Computed values

Formula; Space group; Functional; Elastic constant C44 [GPa]; Elastic constant C55 [GPa]; Elastic constant C66 [GPa]; Elastic constant C15 [GPa]; Elastic constant C25 [GPa]; Elastic constant C35 [GPa]
Y₂MgZrO₆; P2₁/c; DFT-r2SCAN; 103; 77.3; 78.8; -4.6; 11.5; -16.1